DFT results

Q: What does optB86b-vdW give for monoclinic Mg₂VN₃ (magnesium vanadium nitride) [C2/c, no. 15]?
A: The hole mass (harmonic mean over directions) is 0.491 m_e.

Task: estimate the DFT (PBEsol) result for cubic RbLi₂As (rubidium lithium arsenide) [Fm-3m, no. 225].
Answer: volume 21.1 Å³ per atom

Q: What does hybrid DFT (HSE06) give for rhombohedral As4 B5 In2 P3 [R3m, no. 160] (remark: doubtful: this method may have relaxed the cell to another structure than the given one)?
A: The volume is 16.5 Å³ per atom.

Q: What does OFR2 give for K3CrMo2O6 [C2/m] (remark: not the ground state; doubtful: it includes the strain energy of another functional's geometry)?
A: The formation energy is -1.67 eV per atom.